{"compound": "bare (0001) face of beta-Si3N4", "system": "N atom (bonded to H and 2 C, and to Si of the surface; donating an H bond to N) of intact adsorbed HNMe2, coverage 0.67 × 10¹⁴ cm⁻²", "method": "HSE06 ΔSCF on r²SCAN+rVV10 geometries", "remark": "its lab check passed, but had no case like this; the surface is metastable, as it has a lower form", "N 1s BE (vs. E_vac of the adsorbate-free surface, one-point calibration to experiment) [eV]": 406.32, "N 1s BE shift from the substrate signal [eV]": 3.66}
{"compound": "α-cristobalite SiO2(101) with 4.9 single silanols per nm²", "system": "N atom (in C4H12NSi; bonded to 2 C and Si; accepting an H bond from O) of the adsorbed product of the step O-H* + SiMe2(NMe2)2 → O-SiMe2(NMe2)* + HNMe2, coverage 0.61 per nm²", "method": "r²SCAN ΔSCF on r²SCAN+rVV10 geometries", "remark": "its lab check passed, but had no case like this; the product may have lower forms", "N 1s BE (vs. E_vac of the adsorbate-free surface, one-point calibration to experiment) [eV]": 404.57}